Computed values

| formula | symmetry | method | calculated minimum direct energy gap [eV] |
|---|---|---|---|
| Ga5AlIn2P6As2 | Pm, no. 6 | PBEsol0 | 2.290 |